Calculated properties

| formula | system | functional | remark | result |
|---|---|---|---|---|
| a Ga vacancy with added 2 H near the interface of amorphous Al2O3 on amorphous InGa3Zn2O8 | 2.2 Å into the amorphous InGa3Zn2O8 from interface 1 | TASK | one site in one model; a metastable level in HSE06; includes a wider rearrangement of the stack; the same calculation in HSE06 missed its lab check | ε(+1/0) − E_VBM, a-InGa3Zn2O8 1.23 eV |
| interstitial H near the interface of amorphous HfO2 on amorphous InGa3Zn2O8 | 0.2 Å into the amorphous InGa3Zn2O8 from interface 1, bonded to 1 O at charge +1, bonded to 1 Hf + 1 Zn at charge -1 | HSE | one site in one model; a metastable level; this method missed its lab check | ε(0/-1) − E_VBM, a-InGa3Zn2O8 2.20 eV; separation between the amorphous InGa3Zn2O8 conduction-band edge and the 0/-1 trap level, EC − Et 0.66 eV; ε(0/-1) − E_VBM, a-HfO2 1.65 eV; separation between the amorphous HfO2 conduction-band edge and the 0/-1 trap level, EC − Et 3.91 eV |